Simulation summary

Formula, Case, Theory, Remark, Lower limit of log10 of the uptake-rate ratio Cu(111)/Ta2O5 at 150 °C, Lower limit of log10 of the uptake-rate ratio Cu(111)/Ta2O5 at 250 °C, Lower limit of log10 of the uptake-rate ratio Cu(111)/Ta2O5 at 350 °C, Upper limit of log10(R_Cu(111)/R_Ta2O5) for uptake at 150 °C, Upper limit of log10(R_Cu(111)/R_Ta2O5) for uptake at 250 °C, Upper limit of log10(R_Cu(111)/R_Ta2O5) for uptake at 350 °C
clean (111) surface of copper in comparison with amorphous Ta2O5 bearing 4.7 OH per square nanometer, "initial uptake of trichloro(cyclopentadienyl)hafnium with no inhibitor, precursor at 10 Pa", transition-state theory on r2SCAN+rVV10 (no better than guessing on published processes), "this method missed its lab check on sticking probabilities; first steps on ideal surfaces, not a film's selectivity; one patch of a glass that a learned potential made; the limits are for a further step that takes 1 s or no time; the slab has a lower form; this approach missed its lab check on selectivity", -2.9, -5.7, -7.6, 0.0, 0.0, 0.0